Computed values

Compound	Symmetry	Functional	Result
Pd$_{2}$ZrIn	P6$_{3}$/mmc	DFT (r2SCAN)	mean imaginary part of the interband dielectric function from 800 to 2500 nm 22
Sr$_{6}$NiRu$_{2}$O$_{12}$	C2/m	r²SCAN+U	spacing between the uppermost valence band and the next one of like spin 0.14 eV